Simulation summary

Calculations on Co5Al4Si (P4/mmm) with SevenNet-0 (machine-learned potential) yield a C44 of 109.2 GPa, a ν_H of 0.333, a speed of sound (longitudinal, polycrystalline) of 6.902 km/s, a S-wave velocity of the polycrystalline material of 3.451 km/s and an elastic Debye temperature θ_D of 512.0 K.

Calculations on K6OPo2 (#164) with PET-MAD-S 1.6 (machine-learned potential) yield a C44 of 8.89 GPa, a ν_H of 0.234, a speed of sound (longitudinal, polycrystalline) of 2.943 km/s, a S-wave velocity of the polycrystalline material of 1.734 km/s and an elastic Debye temperature θ_D of 176.7 K.

Calculations on Ga2AlBN4 (P-42m) with PET-OMAD-S (machine-learned potential) yield a C44 of 177.6 GPa, a ν_H of 0.243, a hardness (Vickers, empirical estimate) of 20.69 GPa, a speed of sound (longitudinal, polycrystalline) of 8.943 km/s, a S-wave velocity of the polycrystalline material of 5.208 km/s and an elastic Debye temperature θ_D of 809.8 K.

Calculations on YNiGe2 (#166) with PET-OMat-S (machine-learned potential) yield a C44 of 62.33 GPa, a ν_H of 0.293, a speed of sound (longitudinal, polycrystalline) of 4.861 km/s, a S-wave velocity of the polycrystalline material of 2.631 km/s and an elastic Debye temperature θ_D of 334.6 K.

With PET-OMat-S (machine-learned potential), we obtain for Au3Ag2Sn (R32) a C44 of 24.31 GPa, a ν_H of 0.407, a speed of sound (longitudinal, polycrystalline) of 2.981 km/s, a S-wave velocity of the polycrystalline material of 1.178 km/s and an elastic Debye temperature θ_D of 149.4 K.

With PET-OMAD-S (machine-learned potential), we obtain for AgGaSiSe4 (#82) a C44 of 25.73 GPa, a ν_H of 0.288, a speed of sound (longitudinal, polycrystalline) of 3.419 km/s, a S-wave velocity of the polycrystalline material of 1.866 km/s and an elastic Debye temperature θ_D of 213.0 K.

With PET-OMat-S (machine-learned potential), we obtain for NbIr2Cu (I4/mmm) a C44 of 123.1 GPa, a ν_H of 0.323, a speed of sound (longitudinal, polycrystalline) of 4.984 km/s, a S-wave velocity of the polycrystalline material of 2.547 km/s and an elastic Debye temperature θ_D of 346.2 K.

With PET-OMAD-S (machine-learned potential), we obtain for Al5Bi2As2Sb (#160) a C44 of 23.08 GPa, a ν_H of 0.295, a speed of sound (longitudinal, polycrystalline) of 4.093 km/s, a S-wave velocity of the polycrystalline material of 2.208 km/s and an elastic Debye temperature θ_D of 243.0 K.